formula	space group	system	theory	remark	result
Ca₆GeO₈	Fm3̄m	-	r2SCANh	-	V/N 13.8 Å³ per atom
Mg2W3O8	Cm	-	DFT-r2SCAN	-	density 8.34 g cm⁻³; decomposition energy (negative if stable) 96 meV atom⁻¹; cohesive energy (E_coh) 6.20 eV atom⁻¹
Ir₂PrSi₂	P4/nmm	-	r2SCAN, with independent particles	-	extinction coefficient k of the film at 193 nm 1.84; real part of the film's complex refractive index at 193 nm 2.07; film thickness required to reach an optical density of 3 at 193 nm 57 nm
WRuSi	Pnma	(112) surface	DFT-r2SCAN	-	surface energy 2.26 J m-2
MgLiB₂	R3m	-	DFT-r2SCAN	-	V/N 12.2 Å³ per atom
ScZr4C4O	I4/mmm	-	DFT-r2SCAN	-	V/N 12.8 Å³ per atom
CrNdB₄ (041) surface	Pbam	-	DFT-r2SCAN	-	vacuum work function 3.69 eV
Ga₂MgSiAs₄	I4̄	wavelength: 670, thickness: 2500, diameter: 30, bias: 5, gap: HSE06, bands: semilocal	HSE06, with r2SCAN's spin-orbit correction	-	calculated energy gap of the photodiode's absorbing layer 1.25 eV
Sc₃Ge₂O₄	P4/mmm	-	a learned potential, on a structure that the potential relaxed and DFT didn't	-	MLIP-relaxed volume (no DFT relaxation) 14.51 Å³ per atom; MLIP formation energy (MLIP-relaxed structure, no DFT relaxation) -2.684 eV atom⁻¹; ΔE_MLIP vs. competing phases (MLIP-relaxed, not DFT-relaxed) 320 meV atom⁻¹
WBe₃N₄	Pmn2₁	temperature: 300	DFT-r2SCAN	-	c-axis phonon thermal conductivity κ_ph at T = 300 K (Boltzmann transport equation, r²SCAN meta-GGA) 32.93 W/mK
AlB2-type YbB₂	-	-	DFT-r2SCAN	-	formation energy per atom -0.49 eV atom⁻¹
ordered Hf₀.₅Zr₀.₅Au₂	P4/mmm	-	r2SCAN, with independent particles	-	extinction coefficient k of the film at 248 nm 2.24; real part of the film's complex refractive index at 248 nm 2.79
WMo2Se2S4	P3m1	(01-18) surface	r2SCAN+rVV10	may be polar	surface energy 1.10 J m-2
RbSnH3	R3m	-	r2SCAN+rVV10	-	total magnetic moment per atom 0.00 μ_B/atom
ReTaSc₂C₄	P6₃/mmc	spin-orbit: if heavy	the Boltzmann equation for a metal (on r2SCAN's electron-phonon coupling, with PBEsol's spin-orbit correction)	-	phonon-limited electrical resistivity at 300 K 29.41 uOhm cm; r2SCAN electron-phonon resistivity at 300 K in the lowest-resistivity direction, including any SOC correction 20.28 uOhm cm; ρ_max/ρ_min over directions (r2SCAN, SOC-corrected where applicable) 14.56; electron mean free path λ at 300 K (r2SCAN, with any SOC correction) 25.4 nm; τ_Drude (300 K, r2SCAN, SOC-corrected where applicable) 42.7 fs; r2SCAN resistivity of a square wire of width 8 nm at 300 K, including any spin-orbit correction 56.0 uOhm cm
CdZnS2	Pna21	(120) surface	r2SCAN+rVV10	-	surface energy 0.58 J m-2